Pb substituting for Sn in fluorite-type PtSn2 in Fm-3m (1 in 16) was studied in HSE06, where its mean density of states in a window of roughly ±0.4 eV centred on EF equals 0.294 states/eV per atom.
Substitutional hafnium on the lanthanum site (HfLa) in La2Cu2O5 in #84 (1-in-8 replacement) was studied in WC, where its mean density of states in a window of roughly ±0.4 eV centred on EF equals 0.361 states/eV per atom.
Neutral interstitial nitrogen (N_i) in RhIn5 in #51 (supercell of 24 atoms) was studied in AM05, where its mean density of states in a window of roughly ±0.4 eV centred on EF equals 0.379 states/eV per atom.
A neutral Ta-on-Hf antisite in HfTaC2 in R-3m (28-atom cell) was studied in r2SCAN, where its mean density of states in a window of roughly ±0.4 eV centred on EF equals 0.261 states/eV per atom.